Computed values

formula & space group & theory & remark & result \\
\hline
Pb$_{2}$CGe & P6$_{3}$mc & PET-MAD-S 1.6 (machine-learned potential) & - & single-crystal elastic constant C44 23.35 GPa; polycrystalline Poisson's ratio ν (Hill average) 0.312; longitudinal wave speed c$_{L}$ in a polycrystal 3.256 km s⁻¹; shear sound speed (polycrystalline) 1.704 km s⁻¹; Debye temperature derived from elastic moduli 193.4 K \\
Ti2SiC & P4/mmm & SevenNet-l3i5 (machine-learned potential) & - & single-crystal elastic constant C44 30.41 GPa; polycrystalline Poisson's ratio ν (Hill average) 0.297; longitudinal wave speed c$_{L}$ in a polycrystal 7.787 km s⁻¹; shear sound speed (polycrystalline) 4.187 km s⁻¹; Debye temperature derived from elastic moduli 582.7 K \\
Y$_{3}$OsZn$_{2}$ & P4/mmm & PET-OMat-S (machine-learned potential) & - & single-crystal elastic constant C44 41.04 GPa; polycrystalline Poisson's ratio ν (Hill average) 0.282; longitudinal wave speed c$_{L}$ in a polycrystal 4.019 km s⁻¹; shear sound speed (polycrystalline) 2.216 km s⁻¹; Debye temperature derived from elastic moduli 262.6 K \\
CaCu$_{4}$P$_{2}$ & R$\bar{3}$m & PET-OMAD-S (machine-learned potential) & - & single-crystal elastic constant C44 28.53 GPa; polycrystalline Poisson's ratio ν (Hill average) 0.362; longitudinal wave speed c$_{L}$ in a polycrystal 4.818 km s⁻¹; shear sound speed (polycrystalline) 2.242 km s⁻¹; Debye temperature derived from elastic moduli 309.7 K \\
ScZn$_{2}$ & P$\bar{6}$2m & SevenNet-0 (machine-learned potential) & doubtful: it relaxed to a cell whose proportions differ from the given one's by over 8% & single-crystal elastic constant C44 23.60 GPa; polycrystalline Poisson's ratio ν (Hill average) 0.385; longitudinal wave speed c$_{L}$ in a polycrystal 4.340 km s⁻¹; shear sound speed (polycrystalline) 1.878 km s⁻¹; Debye temperature derived from elastic moduli 243.7 K \\
TiMo$_{2}$AlN$_{4}$ & P3m1 & PET-OMAD-S (machine-learned potential) & - & single-crystal elastic constant C44 52.31 GPa; polycrystalline Poisson's ratio ν (Hill average) 0.379; longitudinal wave speed c$_{L}$ in a polycrystal 7.182 km s⁻¹; shear sound speed (polycrystalline) 3.167 km s⁻¹; Debye temperature derived from elastic moduli 472.1 K \\
Cu$_{2}$TeI$_{6}$ & R$\bar{3}$ & PET-MAD-S 1.6+D3(BJ) (machine-learned potential) & - & single-crystal elastic constant C44 6.08 GPa; polycrystalline Poisson's ratio ν (Hill average) 0.274 \\
Rh$_{3}$AuAl$_{4}$ & P4/mmm & PET-OMat-S (machine-learned potential) & - & single-crystal elastic constant C44 59.27 GPa; polycrystalline Poisson's ratio ν (Hill average) 0.323; longitudinal wave speed c$_{L}$ in a polycrystal 5.271 km s⁻¹; shear sound speed (polycrystalline) 2.696 km s⁻¹; Debye temperature derived from elastic moduli 370.6 K \\